Simulation summary

[r2SCAN] ScRuNiZn in F-43m, Nb substituting for Sc, 1 in 8: lattice constant a = 6.083 Å, mean distance from the doped site to its 8 nearest neighbours = 2.589 Å, change in volume per atom = -0.235 %
[r2SCAN] rhombohedral In7GaP4As4 in R3m, V_{P}⁰ defect (site 1 of 4), pure-element reservoirs, 48-atom supercell: formation energy = 2.98 eV
[HSE06] cubic ordered Hf0.5Zr0.5Al2 in F-43m, V_{Zr}⁰ defect, supercell of 24 atoms: density of states within about 0.4 eV of the Fermi level = 0.319 states/eV per atom
[PBEsol] GeCu2O4 in C2/c, B substituting for Ge, 1 in 4 (remark: doubtful: it relaxed to a cell whose proportions differ from the given one's by over 8%): net spin moment of the cell = 0.017 μB, largest spin moment on one atom = 0.452 μB
[PBEsol] monoclinic Zr6B2CS3(1 0 0) slab in C2/m, t_film = 22.5 Å: density of states within about 0.2 eV of the Fermi level = 0.329 states/eV per atom
[HSE06] tetragonal AuCu3Al2(0 0 1) slab in I4_1/amd, t_film = 17.2 Å: work function = 4.55 eV
[r2SCAN+rVV10] tetragonal V4MoMn5(1 1 0) slab in P4/mmm, t_film = 4.0 Å (remark: doubtful): density of states within about 0.2 eV of the Fermi level = 1.089 states/eV per atom
[HSE03] orthorhombic Sc3CP(1 1 0) slab in Cmcm, t_film = 13.3 Å (remark: doubtful: it includes the strain energy of another functional's geometry): surface energy = 1.73 J/m2
[r2SCAN+D3(BJ)] TaSn3SSe7 in Pm, sheet, 2 layers: mean distance to the nearest neighbour = 2.627 Å, height between the outermost atoms = 9.448 Å, mean spacing of the layers = 6.188 Å
[HSE06] orthorhombic Sc2PtPdGa4(0 1 0) slab in Amm2, t_film = 10.6 Å: computed band gap = 0.00 eV
[r2SCAN] monoclinic Sc3Hf2N4 in C2/m: volume = 12.8 Å³/atom
[BEEF-vdW] monoclinic CdSn5Te5S in Cm (remark: doubtful: it includes the strain energy of another functional's geometry): energy of mixing from CdSn5Te6 and CdSn5S6 in the C2/m structure = 3.837 meV/atom
[SevenNet-0 (machine-learned potential)] tetragonal Ti3MoRh2(1 1 0) slab in P4/mmm, t_film = 8.8 Å: surface energy = 1.56 J/m2
[optB88-vdW] hexagonal CaRh3Sn2 in P6mm: density of states within about 0.4 eV of the Fermi level = 0.504 states/eV per atom
[PBEsol] monoclinic Y2Cr2C3 in C2/m, N_{C} defect (3-fold site), 1 out of 12: density of states within about 0.4 eV of the Fermi level = 0.607 states/eV per atom
[optPBE-vdW] tetragonal La2PtZn3Ga4 in P-4m2, V_{Zn}⁰ defect (5-fold site), pure-element reservoirs, 40-atom supercell (remark: doubtful: it includes the strain energy of another functional's geometry): formation energy = 0.93 eV
[r2SCAN+SOC] tetragonal Ta8Pt(1 0 0) slab in I4/mmm, t_film = 14.4 Å: density of states within about 0.2 eV of the Fermi level = 0.894 states/eV per atom
[HSE06] Ir6InAl in P4/mmm, Au substituting for Ir (next to 4 In and 8 Ir), 1 in 24 (remark: doubtful: it includes the strain energy of another functional's geometry): substitution energy = 0.16 eV
[r2SCAN] hexagonal Cu11Al in P-62m, Au_{Cu} defect (site 4 of 4), 1 out of 33: lattice constant a = 4.425 Å, lattice constant c = 8.376 Å, mean distance from the doped site to its 12 nearest neighbours = 2.608 Å, change in volume per atom = 1.633 %
[PBEsol] rhombohedral CsScS2 in R3m, Sb_{S} defect (site 2 of 2), 1 out of 14: net spin moment of the cell = 1 μB, largest spin moment on one atom = 0.343 μB
[PBEsol] tetragonal LaRuGe(1 0 0) slab in P4/nmm, t_film = 12.9 Å: work function = 3.31 eV
[HSE06] trigonal Sc9Ga3O2 in P-3m1, Zn_{Ga} defect (site 2 of 2), 1 out of 6: density of states within about 0.4 eV of the Fermi level = 0.700 states/eV per atom
[HSE06] orthorhombic WCrB(1 0 0) slab in Pnma, t_film = 8.8 Å (remark: doubtful: it includes the strain energy of another functional's geometry): surface energy = 3.66 J/m2
[HSE06] TaNbSi, (110)-cut slab, ~9 Å thick ({112} of the parent tetragonal lattice): density of states within about 0.2 eV of the Fermi level = 0.514 states/eV per atom
[PBEsol] MgAg2GeO4 in I-4: lattice constant a = 4.994 Å, lattice constant c = 8.731 Å, density = 5.745 g/cm³, mean distance to the nearest neighbour = 1.935 Å, shortest distance between two atoms = 1.767 Å
[HISS] DyAl3C3 in P63/mmc (remark: doubtful: the run may have ended in a false, metastable or unconverged electronic or spin state): density of states within about 0.4 eV of the Fermi level = 0.308 states/eV per atom, spin polarisation near the Fermi level = -98.84 %, largest spin moment on one atom = 4.922 μB
[r2SCAN] hexagonal Zr3Ti3GeSi2(10-10) slab in P-62m, t_film = 18.2 Å: density of states within about 0.2 eV of the Fermi level = 0.785 states/eV per atom
[r2SCAN] tetragonal Hf3Si2 in P4/mbm, Ge_{Si} defect, 1 out of 12: lattice constant a = 7.010 Å, lattice constant c = 3.665 Å, mean distance from the doped site to its 9 nearest neighbours = 2.758 Å, change in volume per atom = 0.371 %
[r2SCAN+SOC] triclinic BaAg10Zn2 in P-1: density of states within about 0.4 eV of the Fermi level = 0.316 states/eV per atom
[r2SCAN-L] tetragonal PtIn4Ga in P4/mmm: computed band gap = 0.00 eV
[r2SCAN] monoclinic GaSi3C3N in Pm, Zn_{Ga} defect, 1 out of 4: lattice constant a = 5.068 Å, lattice constant b = 3.099 Å, lattice constant c = 5.375 Å, mean distance from the doped site to its 4 nearest neighbours = 2.052 Å, change in volume per atom = 0.340 %
[r2SCAN] orthorhombic Zn2ZrGe2(1 0 0) slab in Cmcm, t_film = 7.6 Å: surface energy = 1.28 J/m2